V₅As [Cmmm] | r2SCAN meta-GGA | Curie point 72 K